Simulation summary

formula  space group  system  theory  result
MgCo2  Fd-3m  spins tetrahedral  LDA  net magnetization 0.0 μB per atom
Cd2O8Pd2Pt  #12  -  r2SCAN  crystal density 7.692 g/cm3; mean nearest-neighbour distance 2.035 angstrom; unit-cell edge length a 10.81 angstrom; b lattice parameter 6.109 angstrom; lattice constant c 5.248 angstrom; angle between the a and c axes of the conventional cell 108.7 degrees
Pb2CoTeO6  R-3  +3.6% uniaxial strain along [0001]  TASK  net magnetization 0.3 μB per atom
cadmium hexafluorozirconate (CdZrF6)  #67  at the lattice parameters of PbZrF6  PBEsol  effective mass of electrons 0.74 mₑ